Computed values

At the DD-r2SCAN level, bromine on the oxygen site (Br<sub>O</sub>) in monoclinic HfO<sub>2</sub> (P2<sub>1</sub>/c) (at the O site with 3 Hf neighbors (average distance 2.08 Å), spin moment 1 μB in the 0 charge state and 0 μB in the -1 charge state) (remark: such values missed their lab check) shows a Franck-Condon photoionization energy for electron release from charge -1 of 1.23 eV.